| crystal | symmetry | case | functional | remark | result |
|---|---|---|---|---|---|
| In2PSb | P-1 | Te replacing P (6-fold site), 1 out of 9 | PBEsol | - | density of states within about 0.4 eV of the Fermi energy 0.343 states/eV per atom |
| Ba3FeN3 | P63/m | P replacing N, 1 out of 12 | r2SCAN | - | density of states within about 0.4 eV of the Fermi energy 0.175 states/eV per atom; total magnetic moment per cell 0.011 μB; largest on-site spin moment 1.942 μB |
| InNiSn | F-43m | - | r2SCAN | - | density of states within about 0.4 eV of the Fermi energy 0.357 states/eV per atom |
| MgLa2Zn3In4 | C222 | Cd substituting for In (site 2 of 3), 1 in 12 | HSE06 | - | density of states within about 0.4 eV of the Fermi energy 0.301 states/eV per atom |
| Ti4MoC4N | R-3m | O replacing N, 1 out of 4 | r2SCAN+D3(BJ)-ATM | - | density of states within about 0.4 eV of the Fermi energy 0.349 states/eV per atom |
| Ca2Ag5Zn2 | P4/mmm | neutral Zn-on-Ca antisite (12-fold site), 36-site supercell | PBEsol | - | density of states within about 0.4 eV of the Fermi energy 0.370 states/eV per atom |
| Ge4SiC | I-4m2 | neutral C vacancy, 30-atom cell | HISS | - | density of states within about 0.4 eV of the Fermi energy 0.171 states/eV per atom |
| ZnC | P-3m1 | B replacing C, 1 out of 18 | HISS | - | density of states within about 0.4 eV of the Fermi energy 0.121 states/eV per atom |
| ZrTiSeTe3 | Pm | Fe replacing Ti, 12.5% Fe doping | r2SCAN+rVV10 | - | density of states within about 0.4 eV of the Fermi energy 0.343 states/eV per atom; spin polarization near the Fermi level 0.43 %; total magnetic moment per cell 4.592 μB; largest on-site spin moment 3.619 μB |
| Ca5Ge3O | Fmmm | - | r2SCAN | - | density of states within about 0.4 eV of the Fermi energy 0.521 states/eV per atom |
| rock-salt MnN | Fm-3m | W substituting for Mn, 1 in 16 | r2SCAN | not the ground state | density of states within about 0.4 eV of the Fermi energy 0.382 states/eV per atom; spin polarization near the Fermi level 47.80 %; total magnetic moment per cell 56.32 μB; largest on-site spin moment 3.578 μB |
| FeCu4Se2S2 | Fmm2 | - | r2SCAN | - | density of states within about 0.4 eV of the Fermi energy 0.348 states/eV per atom; spin polarization near the Fermi level 57.56 %; largest on-site spin moment 3.298 μB; energy relative to the composition-weighted average of FeCu4S4 and FeCu4Se4 in their I-42m forms 3.852 meV atom⁻¹ |
| Ba2GeTe5 | Cm | neutral Ge vacancy, 32-atom cell | PBEsol | - | density of states within about 0.4 eV of the Fermi energy 0.245 states/eV per atom |
| Mo3Al2C | P4132 | Zn replacing Al, 1 out of 16 | PBEsol | doubtful: the cells may differ in a second way, such as a distortion that only some of them made, so their differences needn't come from the stated change | density of states within about 0.4 eV of the Fermi energy 0.635 states/eV per atom |
| HfAu4Hg | C2/m | - | AM05 | - | density of states within about 0.4 eV of the Fermi energy 0.325 states/eV per atom |
| γ-Nb4N3 | - | - | r2SCAN+SOC | - | density of states within about 0.4 eV of the Fermi energy 0.376 states/eV per atom |
| Zr8CuNiGa2 | P422 | - | HSE06 | - | density of states within about 0.4 eV of the Fermi energy 0.924 states/eV per atom; frequency of the highest optical mode at Γ in the computed cell 232.0 cm⁻¹ |
| NbWTe4 | P-3m1 | Ta replacing W, 1 out of 6 | HSE03 | - | density of states within about 0.4 eV of the Fermi energy 0.493 states/eV per atom |
| CuGa5O8 | F-43m | - | PBEsol | - | density of states within about 0.4 eV of the Fermi energy 0.446 states/eV per atom; spin polarization near the Fermi level -14.20 %; largest on-site spin moment 0.113 μB |
| W6Si3CN2 | P2 | - | LDA | - | density of states within about 0.4 eV of the Fermi energy 0.410 states/eV per atom |
| SnGeTe3 | - | Al replacing Ge in a sheet, 1 out of 6 | MS1 | doubtful: the average over energy may be far from the value at the Fermi level itself, and can even change the other way | density of states within about 0.4 eV of the Fermi energy 0.382 states/eV per atom |
| Mg3PtPd2Zn3 | P-62m | neutral Zn-on-Pd antisite, 27-site supercell | HSE06 | - | density of states within about 0.4 eV of the Fermi energy 0.291 states/eV per atom |
| AgGa4Al3 | P-1 | neutral Ga vacancy (12-fold site), 32-site supercell | rVV10 | - | density of states within about 0.4 eV of the Fermi energy 0.401 states/eV per atom |
| Co5NiAl6 | Immm | - | HISS | - | density of states within about 0.4 eV of the Fermi energy 0.263 states/eV per atom; spin polarization near the Fermi level -18.11 %; largest on-site spin moment 1.433 μB |